Benchmark for BaTi4O9 (Pmmn)

Lattice thermal conductivity at 300 K
- calculated, Boltzmann equation in the hybrid HSE06: 2.3 W/(m K)
- calculated, Boltzmann equation in r2SCAN: 2.36 W/(m K)
- calculated, Boltzmann equation in the hybrid HSE06, by the Boltzmann equation in HSE06: 2.27 W/(m K)
- calculated, r2SCAN: 2.4 W/(m K)
- calculated, Boltzmann equation in PBEsol: 1.91 W/(m K)
- expt.: 0.02 W/(cm K), or 2 W/(m K) (thermal conductivity, ceramic, 298 K)

Density
- calculated, r2SCAN+U: 4.48 g/cm³
- calculated, r2SCAN+rVV10: 4.54 g/cm³
- calculated, r2SCANh: 4.54 g/cm³
- calculated, r2SCAN: 4.5 g/cm³
- calculated, HSE06: 4.53 g/cm³
- expt.: 4.6 g/cm³ (given as specific gravity)

Static dielectric constant
- calculated, HSEsol: 42.3
- calculated, HSE06+D3: 39.3
- calculated, revPBE+D3: 55.6
- calculated, r2SCAN: 46.1
- calculated, RPBE: 92.7
- calculated, PBEsol: 57.1
- calculated, r2SCAN+rVV10: 42.7
- calculated, HSE06: 46.8
- calculated, PBE+D3: 55.4
- calculated, revPBE: 86.1
- calculated, PBE: 68
- calculated, LDA: 49.6
- calculated, PBE0: 46.2
- calculated, r2SCAN+D3: 43.2
- expt.: 37.97 (ceramic, at 4 GHz)